DFT results

Q: What does HSE06 give for Hf substituting for Sc in MgScNiCu in F-43m (1 in 8)?
A: The ΔE_sub is 0.23 eV.

Task: estimate the r2SCAN result for orthorhombic Au7PdNb in Imm2.
Answer: V/N 17.3 Å³/atom

Q: What does r2SCAN+SOC give for the hexagonal Rh3HfGe2 (10-10) surface in P6_3/mmc (7.3 Å film)?
A: The mean density of states in a window of roughly ±0.2 eV centred on E_F is 0.555 states/eV per atom.

Task: estimate the HSE06 result for the rhombohedral Co6Ti7 (10-11) surface in R-3m (12.5 Å film) (remark: doubtful: it includes the strain energy of another functional's geometry).
Answer: surface energy per unit area 2.57 J/m²

Q: What does r2SCAN give for the (110) surface of Be2SeTe in I-42d (7.6 Å film)?
A: The electron affinity (EA) is 3.29 eV.

Q: What does EV93 give for the neutral oxygen self-interstitial (O_i) in rhombohedral NiMnCa3O6 in R-3c (44-atom cell) (remark: not the ground state)?
A: The net μ_spin per cell is 19.99 μB and the maximum site-projected spin moment is 2.686 μB.

Task: estimate the MS-PBEl result for ScPd2In2 in P-3m1.
Answer: mean density of states in a window of roughly ±0.2 eV centred on E_F 0.336 states/eV per atom

Task: estimate the MVS result for neutral antisite lithium on the manganese sublattice (LiMn) in trigonal Mn2ZrLiSe6 in P-3m1 (30-atom cell).
Answer: mean density of states in a window of roughly ±0.4 eV centred on E_F 0.310 states/eV per atom, spin polarization near the Fermi level 76.25 %, net μ_spin per cell 15.02 μB and maximum site-projected spin moment 3.919 μB

Task: estimate the PET-OMat-S (machine-learned potential) result for a neutral vacant palladium site (VPd) in tetragonal Ni9Pd2Co in P4/mmm (48-atom cell, from the pure elements).
Answer: E_f 1.60 eV

Q: What does SOGGA give for a sodium-for-lanthanum substitution (NaLa) in 3R-CuLaO2 (1 in 8)?
A: The net μ_spin per cell is 1.995 μB and the maximum site-projected spin moment is 0.159 μB.

Task: estimate the LDA result for the orthorhombic Al3NiY (001) surface in Pnma (21.1 Å film).
Answer: electron work function 3.14 eV

Q: What does PBEsol give for monoclinic Nb2Y5O12 in C2/m?
A: The E_f is -3.43 eV atom⁻¹.